Computed values

Calculations on substitutional Ti on the Al site in yttrium aluminum garnet (Y3Al5O12) (on the 16a site with 6 O neighbours at a mean 1.92 Å) with DD-RSH-CAM yield a dNN(Ti–O) at q = -2 of 2.11 Å and a magnitude of the Ti displacement from its lattice site for defect charge -2 of 0.03 Å.